Computed values

Crystal	Symmetry	Case	Theory	Result
HfNb₃Mo₂N₆	P3m1, trigonal	-	PBEsol	C33 602.1 GPa; C44 133.5 GPa; Voigt-Reuss-Hill Poisson ratio ν_VRH 0.288
Na₄SnSe₄	P4̄2₁c, tetragonal	(001) face, 10.9 Å thick	PBEsol	electron affinity χ 3.96 eV
Sc2Ti2BiSb	I4mm	neutral Sc-on-Bi antisite, 30-atom cell	HSE06	electronic density of states near the Fermi level (within about 0.4 eV) 0.833 states/eV per atom
CaPdAuGa₂	-	slab model of the (100) surface, around 8 Å in thickness, indices relative to the ordered structure's axes, outermost Au exchanged for Ag	r2SCAN	electronic density of states near the Fermi level (within about 0.2 eV) 0.609 states/eV per atom